| Compound | Case | Method | Remark | Result |
|---|---|---|---|---|
| hydrogen interstitial in a-InGaZnO4 | site-averaged | DD-PBE0 | a learned potential made the glass; not checked against measurements; in r2SCAN it would probably ionise first at some sites | lowest single-hop barrier (charge -1, H moves among the metals) 0.81 eV |
| H_O in a-InZnO (In:Zn = 1:5) | site-averaged | r²SCAN | a learned potential made the glass; not checked against measurements; in r2SCAN it would probably ionise first at some sites | lowest single-hop barrier (charge +1, from H on metal to a hydroxyl) 1.26 eV |